DFT results

At the r2SCAN+rVV10 level, CsMnIO6 [P312, No. 149] shows a bulk modulus of 63 GPa. According to r²SCAN, SrAgPb [P63/mmc, No. 194] has a magnetic moment per atom of 0.00 μB per atom. At the HSEsol level, RbAgCdTe2 [I-4m2, No. 119] shows a V/N of 31.5 Å^3/atom. According to r2SCAN+D4, C3H3S2Br [Cmcm, No. 63] has a formation energy from the elements of 0.00 eV/atom. At the PBE level, NdPtAl2Si [I4mm] (remark: 4f moments left out) shows a magnetic moment per atom of 0.00 μB per atom. At the HSE06 level, Rb2NaAu3Bi2 [C2/m] shows a calculated minimum direct energy gap of 1.06 eV. According to HSE06, Li5ON [Imm2, No. 44] has a calculated minimum direct energy gap of 2.07 eV. According to r²SCAN, B2 SmTl has a formation energy from the elements of -0.50 eV/atom.